PBEsol predicts that Li2HgBr2I2 [P1] has an atomic volume of 31.9 Å^3/atom. PET-OMAD-S (machine-learned potential) predicts that ordered Mg0.25Hg0.5Zn0.25Te [R3m] has an E_f of -0.36 eV atom⁻¹. LDA gives WRuIrRh [Pmmm] (on the lattice of WRuIrCo) a theoretical energy band gap of 0.00 eV. rVV10 predicts that ZnN2F2 [C2/m] (at 1 GPa) (remark: doubtful: the cell may not be fully relaxed; without LO-TO splitting) has a maximum zone-center phonon frequency (no LO-TO splitting) of 2322 cm^-1. PBEsol gives MgTi2B6 [P6/mmm] an atomic volume of 8.6 Å^3/atom. PBEsol gives BaGa2Te4 [P4/nbm] a G_H of 13.58 GPa, a Young's modulus E in the Hill approximation of 34.37 GPa, an elastic stiffness constant C11 of 38.70 GPa, an elastic stiffness constant C12 of 15.40 GPa and an elastic stiffness constant C13 of 14.16 GPa. B1WC predicts that Ge2Si [I-4m2] (+1.5% shear strain between [001] and [110]) has a theoretical energy band gap of 1.09 eV. MS-B86bl gives LaScRu [P4/nmm] an atomic volume of 23.6 Å^3/atom. PBEsol predicts that Zr3NiO [Cmcm] (+1.5% biaxial strain in the (010) plane) has a lowest Γ-point phonon frequency excluding acoustic modes (imaginary reported as negative) of 90.09 cm^-1. PET-MAD-S 1.6 (machine-learned potential) gives MgCd3SeTe3 [P3m1] (-1.5% uniaxial strain along [11-20]) an energy relative to the unstrained structure of 0.802 meV per atom and a σ (uniaxial, tension positive) of -0.520 GPa. PBEsol gives In2AlP2Sb [P-3m1] an atomic volume of 21.1 Å^3/atom. optB86b-vdW predicts that LuScS2Cl2 [Pmm2] has a theoretical energy band gap of 2.08 eV.